Simulation summary

Ba₈Bi₄H₂O (110) (I4/mmm) / DFT (r2SCAN) / surface formation energy: 0.50 J m-2
MnAu4 (I4/m), (121) surface / DFT (r2SCAN) / surface formation energy: 1.02 J m-2